HSE06 predicts that an O vacancy with added N near the interface of Al2O3 on Ge(001) (0.4 Å into the amorphous Al2O3 from interface 1, the upper (001) face of Ge against Al2O3) (remark: one site in one model) has a net spin magnetic moment in charge state -1 of 0.00 μ_B, a shortest bond length of the N atom, to Ge, charge state -1 of 1.829 Å and an IAO charge of the N atom, charge state -1 of -0.97 e.